DFT results

Crystal  Case  Theory  Remark  k_ion (Maxwellian electrons, k_BT = 2 eV) [m³/s]  k_ion (Maxwellian electrons, k_BT = 3 eV) [m³/s]  k_ion (Maxwellian electrons, k_BT = 5 eV) [m³/s]  k_ion (Maxwellian electrons, k_BT = 10 eV) [m³/s]
gaseous ZrCl3(NHtBu)  name: (tert-butylamido)trichlorozirconium  binary-encounter-Bethe (BEB) theory on Hartree-Fock orbitals with an ωB97M-V threshold  not checked against measurements; Hartree-Fock's electronic state may differ from DFT's  3.6e-16  3.6e-15  2.7e-14  1.6e-13
gaseous MnF2  name: manganese difluoride  binary-encounter-Bethe (BEB) theory on Hartree-Fock orbitals with an ωB97M-V threshold  not checked against measurements; Hartree-Fock's electronic state may differ from DFT's  1.9e-17  2.8e-16  2.9e-15  2.2e-14
gaseous Nb(OMe)3  name: trimethoxoniobium  binary-encounter-Bethe (BEB) theory on Hartree-Fock orbitals with an ωB97M-V threshold  not checked against measurements; Hartree-Fock's electronic state may differ from DFT's  2e-15  8.2e-15  3.3e-14  1.4e-13
gaseous SiMe2(NiPr2)  name: (diisopropylamido)dimethylsilicon  binary-encounter-Bethe (BEB) theory on Hartree-Fock orbitals with an ωB97M-V threshold  not checked against measurements  1.3e-15  6.8e-15  3.7e-14  1.9e-13
gaseous YOBr  name: bromooxoyttrium  binary-encounter-Bethe (BEB) theory on Hartree-Fock orbitals with an ωB97M-V threshold  not checked against measurements; Hartree-Fock's electronic state may differ from DFT's  4.7e-16  3.5e-15  2e-14  8.7e-14
gaseous Ni(PMe3)  name: (trimethylphosphine)nickel  binary-encounter-Bethe (BEB) theory on Hartree-Fock orbitals with an ωB97M-V threshold  not checked against measurements; its ionization threshold is unsure; Hartree-Fock's electronic state may differ from DFT's; a ground state's spin is unsure  1.9e-15  6.9e-15  2.7e-14  1.1e-13
gaseous IrO4  name: iridium tetroxide  binary-encounter-Bethe (BEB) theory on Hartree-Fock orbitals with an ωB97M-V threshold  not checked against measurements; its ionization threshold is unsure; Hartree-Fock's electronic state may differ from DFT's  5.8e-17  6.5e-16  5.8e-15  4e-14
gaseous SnFBr2  name: dibromofluorotin  binary-encounter-Bethe (BEB) theory on Hartree-Fock orbitals with an ωB97M-V threshold  not checked against measurements  2.8e-16  2.5e-15  1.7e-14  8.6e-14
gaseous CF3CF=CH2  name: 2,3,3,3-tetrafluoropropene  binary-encounter-Bethe (BEB) theory on Hartree-Fock orbitals with an ωB97M-V threshold  not checked against measurements  5.6e-17  5.7e-16  4.9e-15  3.6e-14
gaseous SiCpF2  name: (cyclopentadienyl)difluorosilicon  binary-encounter-Bethe (BEB) theory on Hartree-Fock orbitals with an ωB97M-V threshold  not checked against measurements  4.5e-16  3e-15  1.8e-14  9.3e-14
gaseous BH(NEt2)  name: (diethylamido)hydridoboron  binary-encounter-Bethe (BEB) theory on Hartree-Fock orbitals with an ωB97M-V threshold  not checked against measurements  5.9e-16  3.5e-15  2e-14  1e-13
gaseous BMeI  name: iodo(methyl)boron  binary-encounter-Bethe (BEB) theory on Hartree-Fock orbitals with an ωB97M-V threshold  not checked against measurements  6.4e-16  3.9e-15  2e-14  8.8e-14
gaseous PO2Br  name: bromodioxophosphorus  binary-encounter-Bethe (BEB) theory on Hartree-Fock orbitals with an ωB97M-V threshold  not checked against measurements  6.8e-17  8.2e-16  7.1e-15  4.6e-14
gaseous 4-MeOC6H4NH2  name: 4-methoxyaniline  binary-encounter-Bethe (BEB) theory on Hartree-Fock orbitals with an ωB97M-V threshold  not checked against measurements  9.1e-16  5.2e-15  2.7e-14  1.3e-13
gaseous InH3(NMe3)  name: trihydrido(trimethylamine)indium  binary-encounter-Bethe (BEB) theory on Hartree-Fock orbitals with an ωB97M-V threshold  not checked against measurements  4.9e-16  3.6e-15  2.2e-14  1.1e-13
gaseous InH2(NHtBu)  name: (tert-butylamido)dihydridoindium  binary-encounter-Bethe (BEB) theory on Hartree-Fock orbitals with an ωB97M-V threshold  not checked against measurements  5.2e-16  3.8e-15  2.3e-14  1.2e-13
gaseous HNCO  name: isocyanic acid  binary-encounter-Bethe (BEB) theory on Hartree-Fock orbitals with an ωB97M-V threshold  not checked against measurements  4.2e-17  4.5e-16  3.7e-15  2.4e-14
gaseous SnF3I  name: trifluoroiodotin  binary-encounter-Bethe (BEB) theory on Hartree-Fock orbitals with an ωB97M-V threshold  not checked against measurements  1.8e-16  1.6e-15  1.1e-14  6.2e-14
gaseous AlMe(vinyl)  name: methyl(vinyl)aluminium  binary-encounter-Bethe (BEB) theory on Hartree-Fock orbitals with an ωB97M-V threshold  not checked against measurements  9.5e-16  4.9e-15  2.3e-14  9.7e-14
gaseous FeCl2(CO)4  name: tetracarbonyldichloroiron  binary-encounter-Bethe (BEB) theory on Hartree-Fock orbitals with an ωB97M-V threshold  not checked against measurements; Hartree-Fock's electronic state may differ from DFT's  8.3e-16  5.5e-15  3e-14  1.4e-13
gaseous PdCl  name: palladium monochloride  binary-encounter-Bethe (BEB) theory on Hartree-Fock orbitals with an ωB97M-V threshold  not checked against measurements; Hartree-Fock's electronic state may differ from DFT's  3.5e-16  2.6e-15  1.5e-14  7.1e-14
gaseous Ru(Me-amd)2  name: bis(N,N'-dimethylacetamidinato)ruthenium  binary-encounter-Bethe (BEB) theory on Hartree-Fock orbitals with an ωB97M-V threshold  not checked against measurements; Hartree-Fock's electronic state may differ from DFT's  1.8e-15  9.9e-15  5.1e-14  2.4e-13
gaseous OsMe4  name: tetramethylosmium  binary-encounter-Bethe (BEB) theory on Hartree-Fock orbitals with an ωB97M-V threshold  not checked against measurements; Hartree-Fock's electronic state may differ from DFT's  1.2e-15  6.6e-15  3.3e-14  1.5e-13
gaseous IrOBr4  name: tetrabromooxoiridium  binary-encounter-Bethe (BEB) theory on Hartree-Fock orbitals with an ωB97M-V threshold  not checked against measurements; its ionization threshold is unsure; Hartree-Fock's electronic state may differ from DFT's  5.4e-16  4.6e-15  3e-14  1.5e-13
gaseous Ta(NtBu)(OH)  name: (tert-butylimido)(hydroxo)tantalum  binary-encounter-Bethe (BEB) theory on Hartree-Fock orbitals with an ωB97M-V threshold  not checked against measurements; Hartree-Fock's electronic state may differ from DFT's; spin-contaminated  1.5e-15  7.5e-15  3.5e-14  1.5e-13
gaseous TeH(OMe)  name: hydrido(methoxo)tellurium  binary-encounter-Bethe (BEB) theory on Hartree-Fock orbitals with an ωB97M-V threshold  not checked against measurements  5e-16  3.1e-15  1.7e-14  7.4e-14
gaseous SCl  name: sulfur monochloride  binary-encounter-Bethe (BEB) theory on Hartree-Fock orbitals with an ωB97M-V threshold  not checked against measurements  1.8e-16  1.5e-15  9.5e-15  4.8e-14
gaseous GeO(OH)  name: hydroxooxogermanium  binary-encounter-Bethe (BEB) theory on Hartree-Fock orbitals with an ωB97M-V threshold  not checked against measurements; its ionization threshold is unsure  1.1e-16  9.3e-16  6.5e-15  3.6e-14
gaseous GaCl2(Me-amd)  name: dichloro(N,N'-dimethylacetamidinato)gallium  binary-encounter-Bethe (BEB) theory on Hartree-Fock orbitals with an ωB97M-V threshold  not checked against measurements  4.8e-16  3.9e-15  2.6e-14  1.4e-13
gaseous TeH  name: tellurium monohydride  binary-encounter-Bethe (BEB) theory on Hartree-Fock orbitals with an ωB97M-V threshold  not checked against measurements  4.4e-16  2.8e-15  1.4e-14  5.7e-14
gaseous Nb(NtBu)F  name: (tert-butylimido)fluoroniobium  binary-encounter-Bethe (BEB) theory on Hartree-Fock orbitals with an ωB97M-V threshold  not checked against measurements; Hartree-Fock's electronic state may differ from DFT's  8.4e-16  4.9e-15  2.6e-14  1.3e-13
gaseous ZrCl4(NCMe)  name: (acetonitrile)tetrachlorozirconium  binary-encounter-Bethe (BEB) theory on Hartree-Fock orbitals with an ωB97M-V threshold  not checked against measurements; Hartree-Fock's electronic state may differ from DFT's  3.6e-16  3.6e-15  2.7e-14  1.5e-13